Calculated properties

crystal & symmetry & case & theory & result \\
\hline
calcium cadmium fluoride (CaCdF$_{4}$) & R$\bar{3}$m, no. 166 & +0.75% biaxial strain in the (10-10) plane & PBE & average electron effective mass 0.56 mₑ \\
Ga4SbP3 & P-43m & on the lattice of Al4SbP3 & GFN1-xTB (tight binding) & polycrystalline longitudinal sound velocity 5.523 km s⁻¹; S-wave velocity of the polycrystalline material 2.663 km s⁻¹; elastic Debye temperature θ$_{D}$ 317.6 K \\